First-principles data

r2SCAN predicts that ordered LiIn₀.₅Ga₀.₅Se₂ (I-4) (uniaxial [001] strain of +2%) has an εs of 8.3.

PBEsol predicts that Ca₂AsF (Pmmn) (remark: doubtful) has an εs of 15.1.

PBEsol predicts that ordered CsNa₀.₅Li₀.₅ZnO₂ (Cm) has an εs of 13.2.

PBEsol gives NaRb₂TlF₆ (R-3) (under biaxial strain of -0.75% in the (0001) plane) an εs of 10.3.